Q: What does r²SCAN give for AlV3C2 (P6_3/mmc)?
A: The volume is 10.9 Å³ per atom.

Q: What does r²SCAN+rVV10 give for MoCrTe4 (P1)?
A: The volume is 26.1 Å³ per atom.